## hafnium titanium nitride HfTi2N3 (I4/mmm), +1.5% (001) biaxial strain
GGA-PBE results
a: 3.138 Å
c lattice constant: 13.04 Å
D_calc: 8.182 g cm⁻³
average distance from each atom to its closest neighbor: 2.105 Å
shortest Hf–neighbor distance in the first coordination shell: 2.194 Å
largest Hf–ligand distance in the first coordination shell: 2.219 Å